| compound | symmetry | theory | remark | result | expt. |
|---|---|---|---|---|---|
| ordered Ga0.25Al0.75Sb | #215 | DFT (r2SCAN) | - | phonon-induced slope of E_g(T) at 300 K without thermal expansion -0.27 meV/K; explicit (electron-phonon) part of the zero-point shift of E_g -36 meV; fixed-lattice el-ph ΔE_g(300 K) including ZPR -97 meV | - |
| Cs3NiF7 | #127 | DFT (r2SCAN) | The zero-point shift is larger than 1.5 eV, far beyond any that we have tested, so it's doubtful; By 300 K the gap moves by over half of itself, which is too much for a theory of second order | phonon-induced slope of E_g(T) at 300 K without thermal expansion -2.01 meV/K; explicit (electron-phonon) part of the zero-point shift of E_g -1547 meV; fixed-lattice el-ph ΔE_g(300 K) including ZPR -2025 meV | - |
| CaZnP | C2/m | DFT (r2SCAN) | - | rate of change of band-gap energy with temperature at 300 K -0.45 meV/K; energy gap shift due to zero-point motion -96 meV; E_g(300 K) − E_g(static lattice) -186 meV; change in band gap from 0 to 300 K -90 meV; isotropic average of the electronic dielectric tensor 9.90 | - |
| orthorhombic CaTiO3 | - | DFT (r2SCAN) | - | rate of change of band-gap energy with temperature at 300 K -0.19 meV/K; energy gap shift due to zero-point motion -421 meV; E_g(300 K) − E_g(static lattice) -427 meV; change in band gap from 0 to 300 K -6 meV; isotropic average of the electronic dielectric tensor 5.60 | electronic permittivity 6 (300 K) |
| HfGeTe4 | #36 | DFT (r2SCAN) | - | phonon-induced slope of E_g(T) at 300 K without thermal expansion -0.20 meV/K; explicit (electron-phonon) part of the zero-point shift of E_g -25 meV; fixed-lattice el-ph ΔE_g(300 K) including ZPR -71 meV | - |
| Ca2GeO4 | #62 | DFT (r2SCAN) | - | implicit (volume expansion) part of the temperature derivative of the energy gap at 300 K -0.10 meV/K; lattice expansion contribution to the zero-point renormalization of the band gap -30 meV; implicit (lattice dilation) shift of E_g at 300 K from its static-lattice value -47 meV | - |
| luzonite-type In0.25Ga0.75P | #215 | DFT (r2SCAN) | - | rate of change of band-gap energy with temperature at 300 K -0.36 meV/K; energy gap shift due to zero-point motion -78 meV; E_g(300 K) − E_g(static lattice) -146 meV; change in band gap from 0 to 300 K -68 meV; isotropic average of the electronic dielectric tensor 9.50 | - |
| CdTe | #181 | DFT (r2SCAN) | - | phonon-induced slope of E_g(T) at 300 K without thermal expansion -0.09 meV/K; explicit (electron-phonon) part of the zero-point shift of E_g -30 meV; fixed-lattice el-ph ΔE_g(300 K) including ZPR -50 meV | - |
| Ca3Al2O6 | #139 | DFT (r2SCAN) | - | implicit (volume expansion) part of the temperature derivative of the energy gap at 300 K -0.19 meV/K; lattice expansion contribution to the zero-point renormalization of the band gap -45 meV; implicit (lattice dilation) shift of E_g at 300 K from its static-lattice value -81 meV | - |